Ni2Hf0.75Ta0.25Al (Fm-3m, no. 225), randomly mixed alloy
functional: r²SCAN
mean nearest neighbour distances (Ni–Hf): 2.63 Å
mean nearest neighbour distances (Ni–Ta): 2.54 Å